SrY2S4 (Pnma)
functional: r²SCAN
mean electron effective mass: 0.58 m_e

orthorhombic TlAgCu2Br4 (I222, #23)
functional: r2SCAN+rVV10
mean electron effective mass: 0.68 m_e

NaInP2S7 (C2)
functional: r²SCAN
mean electron effective mass: 1.70 m_e

cubic Cs2KCrBr6 (Fm-3m, #225)
functional: r2SCAN+U+rVV10
mean electron effective mass: 5.50 m_e

Tl2Ni(SeO4)2·6H2O (P21/c)
functional: r2SCAN+U
mean electron effective mass: 1.10 m_e

hexagonal thulium orthoferrite (P63cm, #185)
functional: r2SCAN+U
mean electron effective mass: 6.60 m_e

monoclinic Ag2CrV2S6 (C2/m, #12)
functional: r²SCAN
mean electron effective mass: 2.60 m_e

orthorhombic CsAgFeF6 (Pnma, #62)
functional: r2SCAN+U
mean electron effective mass: 27.00 m_e

orthorhombic NaH2SI (Pmma, #51)
functional: r2SCAN+rVV10
mean electron effective mass: 0.38 m_e

wurtzite CdSe (P63mc)
functional: r2SCAN+rVV10
mean electron effective mass: 0.11 m_e
measured: electron mass = 0.13 m_e (at Γ)

monoclinic K3LiNp2O6 (C2/m, #12)
functional: r²SCAN
mean electron effective mass: 29.00 m_e

rhombohedral AgMg2PuO6 (R3, #146)
functional: r²SCAN
mean electron effective mass: 4.30 m_e

tetragonal NaCr2PaO8 (I-4m2, #119)
functional: r²SCAN
mean electron effective mass: 3.20 m_e

Cd3Zn3(BO3)4 (R3)
functional: r²SCAN
mean electron effective mass: 0.41 m_e

Tl2InGaTe4 (I-42m)
functional: r2SCAN+rVV10
mean electron effective mass: 0.19 m_e

cubic Ce2Hf2O7 (Fd-3m, #227)
functional: r2SCAN+U
mean electron effective mass: 9.60 m_e

C5H14N2O7Se2V (P21)
functional: r2SCAN+rVV10
mean electron effective mass: 41.00 m_e

monoclinic YbThSi2O7 (C2, #5)
functional: r²SCAN
mean electron effective mass: 0.78 m_e

monoclinic LiTl3V2Cl9 (C2/m, #12)
functional: r2SCAN+U
mean electron effective mass: 21.00 m_e

CsAuPuTe3 (P21/m)
functional: r2SCAN+rVV10
mean electron effective mass: 5.20 m_e

monoclinic Ag2HgSiSe3S (Cm, #8)
functional: r2SCAN+rVV10
mean electron effective mass: 0.19 m_e

monoclinic SrMn2F6 (C2/m, #12)
functional: r2SCAN+U
mean electron effective mass: 0.59 m_e

wurtzite MgSe (P63mc)
functional: r2SCAN+rVV10
mean electron effective mass: 0.22 m_e

monoclinic SmTiO3Cl (C2/m, #12)
functional: r²SCAN
mean electron effective mass: 6.80 m_e

monoclinic MgZn2Ti3O8 (C2/m, #12)
functional: r2SCAN+U
mean electron effective mass: 1.70 m_e

cubic Rb2PuBr6 (Fm-3m, #225)
functional: r2SCAN+rVV10
mean electron effective mass: 5.50 m_e

C10H10O6 (P-1)
functional: r2SCAN+rVV10
mean electron effective mass: 2.20 m_e

monoclinic PaVO5 (C2/c, #15)
functional: r²SCAN
mean electron effective mass: 4.70 m_e

orthorhombic lithium borohydride monoammoniate (Pnma, #62)
functional: r2SCAN+rVV10
mean electron effective mass: 0.76 m_e

tetragonal InWOF2 (P4/mmm, #123)
functional: r2SCAN+U
mean electron effective mass: 0.37 m_e

GdZn3N3 (P63/mmc)
functional: r²SCAN
mean electron effective mass: 0.17 m_e

monoclinic CaZr4O9 (C2/m, #12)
functional: r²SCAN
mean electron effective mass: 1.30 m_e